Compound & Symmetry & Method & Result \\
\hline
HgIr$_{2}$O$_{6}$ & No. 12 & r2SCAN meta-GGA & hole mass 10° off the a-axis 0.50 m₀; hole effective mass at 10° from the c* axis 1.4 m₀; hole mass along the b-axis 2.3 m₀ \\
SmOI & No. 129 & r²SCAN+rVV10 & m$_{h}$ (∥ ab) 0.62 m₀; m*$_{h}$,∥c 1.8 m₀ \\
K3Rh2IrO6 & C2/m & r2SCAN meta-GGA & a-axis hole effective mass 4.4 m₀; hole mass along the b-axis 4.4 m₀ \\
KMgVBr$_{6}$ & No. 15 & r²SCAN+U+rVV10 & hole mass along the b-axis 8.8 m₀; hole effective mass at 11° from the c* axis 9.2 m₀; hole mass 11° off the a-axis 13 m₀ \\
K2AcUSe4 & P2/m & r²SCAN+rVV10 & hole mass along the b-axis 0.31 m₀; hole mass 2° off the a-axis 4.5 m₀ \\
LuTiF$_{6}$ & No. 71 & r²SCAN+U & m*$_{h}$,∥c 10 m₀; a-axis hole effective mass 18 m₀; hole mass along the b-axis 21 m₀ \\
RbBiCl$_{4}$ & No. 15 & r²SCAN+rVV10 & effective mass of holes in a direction inclined at 2° to [10$\bar{1}$] 1.9 m₀; effective mass of holes in a direction inclined at 7° to [101] 2.5 m₀; hole mass along the b-axis 4.7 m₀ \\
NdPS & No. 62 & r2SCAN meta-GGA & a-axis hole effective mass 1.7 m₀; m*$_{h}$,∥c 2.9 m₀; hole mass along the b-axis 3.1 m₀ \\
Ra$_{2}$SrPuO$_{6}$ & No. 14 & r2SCAN meta-GGA & hole mass along the b-axis 3.9 m₀; m*$_{h}$,∥c 8.7 m₀ \\
C$_{8}$H$_{14}$O$_{12}$Zn & No. 2 & r²SCAN+rVV10 & hole mass 14° off the a-axis 7.3 m₀; hole effective mass at 19° from the c* axis 19 m₀ \\
W$_{4}$O$_{4}$(PO$_{4}$)$_{5}$ & No. 9 & r²SCAN+U & a-axis hole effective mass 16 m₀ \\
Cd(SH)Cl & No. 31 & r2SCAN meta-GGA & a-axis hole effective mass 0.36 m₀; m*$_{h}$,∥c 1.9 m₀; hole mass along the b-axis 5.8 m₀ \\
NaMoSiO5 & C2/c & r²SCAN+U & hole mass 5° off the c-axis 0.87 m₀; effective hole mass along a direction tilted 5° from the normal to the b–c plane 2.1 m₀; hole mass along the b-axis 2.3 m₀ \\
BaBiF6 & R-3m & r2SCAN meta-GGA & m$_{h}$ (∥ ab) 5.6 m₀; m*$_{h}$,∥c 2.2 m₀ \\
Zn2P2S6 & C2/m & r²SCAN+rVV10 & hole mass along the b-axis 0.52 m₀; hole mass 3° off the a-axis 0.53 m₀; hole effective mass at 3° from the c* axis 5.7 m₀ \\
Cs$_{2}$CdCrS$_{4}$ & No. 70 & r²SCAN+rVV10 & hole mass along the b-axis 6.1 m₀; a-axis hole effective mass 24 m₀; m*$_{h}$,∥c 43 m₀ \\
Li$_{2}$SeBr$_{6}$ & No. 162 & r²SCAN+rVV10 & m$_{h}$ (∥ ab) 2.3 m₀; m*$_{h}$,∥c 2.4 m₀ \\
NaTaTeO$_{6}$ & No. 163 & r2SCAN meta-GGA & m$_{h}$ (∥ ab) 4.9 m₀; m*$_{h}$,∥c 13 m₀ \\
Na2Cu2B12O21 & C2/c & r2SCAN meta-GGA & hole mass along the b-axis 9.5 m₀ \\
C$_{24}$H$_{26}$Cl$_{2}$N$_{4}$O$_{12}$ & No. 13 & r²SCAN+rVV10 & m*$_{h}$,∥c 22 m₀; hole mass along the b-axis 48 m₀ \\
Sr2CaO3 & Fddd & r2SCAN meta-GGA & hole mass along the b-axis 1.1 m₀; m*$_{h}$,∥c 1.7 m₀; a-axis hole effective mass 1.7 m₀ \\
VOF & No. 14 & r²SCAN+U & effective mass of holes in a direction inclined at 8° to [10$\bar{1}$] 6.7 m₀; hole mass along the b-axis 6.9 m₀; effective mass of holes in a direction inclined at 13° to [101] 9.7 m₀ \\
Li$_{2}$AgBr$_{2}$Cl & No. 36 & r²SCAN+rVV10 & m*$_{h}$,∥c 4.1 m₀; hole mass along the b-axis 5.9 m₀; a-axis hole effective mass 8.0 m₀ \\
RbAuF$_{4}$ & No. 140 & r2SCAN meta-GGA & m$_{h}$ (∥ ab) 6.8 m₀; m*$_{h}$,∥c 13 m₀ \\
CdZnPdF$_{6}$ & No. 163 & r2SCAN meta-GGA & m$_{h}$ (∥ ab) 14 m₀ \\
K$_{2}$UGeO$_{6}$ & No. 84 & r2SCAN meta-GGA & m$_{h}$ (∥ ab) 3.5 m₀; m*$_{h}$,∥c 11 m₀ \\
C$_{8}$H$_{20}$Br$_{2}$N$_{2}$ & No. 14 & r²SCAN+rVV10 & hole mass along the b-axis 2.0 m₀; hole effective mass along [101] 8.3 m₀; hole mass 26° off the a-axis 34 m₀ \\
CaLaAsSe & No. 160 & r²SCAN+rVV10 & m$_{h}$ (∥ ab) 0.92 m₀; m*$_{h}$,∥c 0.90 m₀ \\
Cu$_{2}$CdGeSe$_{2}$S$_{2}$ & No. 5 & r2SCAN meta-GGA & hole effective mass at 18° from the c* axis 0.56 m₀; hole mass along the b-axis 0.79 m₀; hole mass 18° off the a-axis 1.4 m₀ \\
K$_{5}$CuAs$_{2}$ & No. 166 & r²SCAN+rVV10 & m$_{h}$ (∥ ab) 3.8 m₀; m*$_{h}$,∥c 3.7 m₀ \\
DyCoH$_{6}$ & No. 166 & r2SCAN meta-GGA & m$_{h}$ (∥ ab) 0.54 m₀; m*$_{h}$,∥c 0.45 m₀ \\
CdZnO$_{2}$ & No. 33 & r2SCAN meta-GGA & a-axis hole effective mass 1.5 m₀; hole mass along the b-axis 1.6 m₀; m*$_{h}$,∥c 2.6 m₀ \\